Computed values

Calculations on Mg on Hf's site next to interstitial H in HfO2 (Pca21) (charge 0, spin 1/2, about C1 symmetry, nucleus: Hf with 7 O at 2.02 to 2.27 Å, 2.27 Å from the atom with the most spin) with HSE06 hybrid DFT (remark: this charge is never the stable one; the electron may be partly the host's own; the isotropic part lacks core polarization) yield a principal ¹⁷⁷Hf hyperfine value (smallest in size) of -13.6 MHz, a principal ¹⁷⁷Hf hyperfine value (middle in size) of -14.6 MHz and a principal ¹⁷⁷Hf hyperfine value (largest in size) of -15.9 MHz.